A tin-for-indium substitution in TaCo₂In (space group No. 225) (Sn doping level: 12.5%) was studied in PBEsol+DMFT, where its largest paramagnetic-state d-shell local moment at long times equals 0.578 μB and its largest instantaneous d-shell moment m_inst equals 1.484 μB.

Ir₈Ag₅Rh (space group No. 38) was studied in PBEsol, where its density of electronic states g(E) within roughly 0.4 eV on either side of the Fermi level equals 0.897 states/eV per atom and its ΔH_mix relative to Ir₄Rh₃ (I4/mmm) and Ir₄Ag₃ (I4/mmm) equals 63.82 meV per atom.

A (110)-cut slab of Au₃In₃Sn₂ (approximately 10 Å in thickness, {110}-oriented with respect to the parent tetragonal axes) was studied in r2SCAN, where its E_vac − EF equals 4.39 eV.

A neutral missing zinc atom in TiCoNiZn (space group No. 216) (32-atom simulation cell, with respect to the elemental phases) was studied in PBEsol, where its ΔEf equals 2.49 eV.

Within r2SCAN, a neutral aluminum-on-arsenic antisite defect (site 2 of 3) in GaAl₅PAs₅ (space group No. 146) (periodic cell with 24 atoms) is found to have an average outward movement of the atoms coordinating the defect site of 0.076 Å and a maximum displacement of a host atom from its unrelaxed position of 0.167 Å.

Within rVV10, GaSBr (space group No. 31) (remark: doubtful) is found to have a mh* (harmonic average over directions) of 1.177 m_e.

Within r²SCAN+rVV10, MgNiO₂ (space group No. 47) is found to have a maximum site-projected spin moment of 1.579 μB.

Bi4Sb2SeTe8 (space group Cm) was studied in BEEF-vdW, where its mh* (harmonic average over directions) equals 0.236 m_e.